DFT (r2SCAN) run on Ti4CuSnN2 (P-6m2) finished: interband ε_2 averaged over 800–2500 nm = 50
DFT (r2SCAN) run on FeRhPdPt (I-4m2) finished: interband ε_2 averaged over 800–2500 nm = 47
DFT (r2SCAN) run on Cu3Au2 (C2/m) finished: interband ε_2 averaged over 800–2500 nm = 19
DFT (r2SCAN) run on Ag9Zn2Al (P4/mmm) finished: interband ε_2 averaged over 800–2500 nm = 21
DFT (r2SCAN) run on Hf2CuC (hafnium copper carbide) (Cmcm, No. 63) finished: interband ε_2 averaged over 800–2500 nm = 27
DFT (r2SCAN) run on Zr-Zn-In compound ZrZn2In (P4/mmm, No. 123) finished: interband ε_2 averaged over 800–2500 nm = 19
DFT (r2SCAN) run on Zr-Ir-Cu-Al compound Zr3Ir2CuAl3 (P-62m, No. 189) finished: interband ε_2 averaged over 800–2500 nm = 36
DFT (r2SCAN) run on Rb-Au compound Rb2Au3 (Immm, No. 71) finished: interband ε_2 averaged over 800–2500 nm = 6.4
DFT (r2SCAN) run on CuAg8Zn2 (C2/m) finished: interband ε_2 averaged over 800–2500 nm = 13
DFT (r2SCAN) run on Zr-Pt-Al compound Zr2PtAl2 (P4/mbm, No. 127) finished: interband ε_2 averaged over 800–2500 nm = 24
DFT (r2SCAN) run on CaMg2Pd2As2 (R-3m) finished: interband ε_2 averaged over 800–2500 nm = 9.0
DFT (r2SCAN) run on ScPtAl4Ge2 (scandium platinum aluminum germanide) (R-3m, No. 166) finished: interband ε_2 averaged over 800–2500 nm = 18
DFT (r2SCAN) run on Sc2GeAs (R-3m, No. 166) finished: interband ε_2 averaged over 800–2500 nm = 20
DFT (r2SCAN) run on Fe-Co-Zn compound FeCo2Zn (P4/mmm, No. 123) finished: interband ε_2 averaged over 800–2500 nm = 32
r²SCAN+rVV10 run on NdTe2 (neodymium telluride) (P4/nmm, No. 129) finished: interband ε_2 averaged over 800–2500 nm = 2.1
DFT (r2SCAN) run on Y2ScRh4Ge3 (yttrium scandium rhodium germanide) (P-4m2, No. 115) finished: interband ε_2 averaged over 800–2500 nm = 32